Simulation summary

crystal & symmetry & method & hole mass 10° off the a-axis [m_0] & b-axis hole effective mass [m_0] & hole effective mass at 10 degrees from the direction perpendicular to the ab plane [m_0] \\
\hline
Cu2MnSnTe2S2 & C2, no. 5 & r2SCAN & 0.41 & 0.93 & 4.1 \\